Computed values

crystal & symmetry & case & functional & surface energy [J m-2] \\
\hline
Mg₂Ge₃O₈ & P6₃mc & (101̄0)-oriented surface & r2SCAN & 1.3 \\
Na₆MgBr₈ & Fm3̄m & (110)-oriented surface & r2SCAN & 0.3 \\
Al₂GeTe & I4̄2d & (110)-oriented surface & r2SCAN & 0.7 \\
cubic BaNbO₃ & - & (211)-oriented surface & r2SCAN+rVV10 & 1.8 \\
Dy₂BC & C2/m & (401̄)-oriented surface & r2SCAN & 1.4 \\
Sc₄NiRh & I422 & (312)-oriented surface & r2SCAN & 1.4 \\
Mn2CrSbO6 & P21/c & (101) surface & r2SCAN+U & 1.2 \\
Y₃GaS₆ & Cmc2₁ & (110)-oriented surface & r2SCAN & 0.6 \\